Calculated properties

formula	system	theory	distance between Rh and its 3 nearest N neighbours [Å]	force constant k of the Rh–N stretch (3 nearest N atoms) [eV/Å²]	Rh–N distance (4th nearest N atom) [Å]	spring constant along the line from rhodium to the 4th closest nitrogen atom [eV/Å²]
GaN	Rh_Ga center, defect charge of +2	r²SCAN	1.93	10.7	1.96	9.6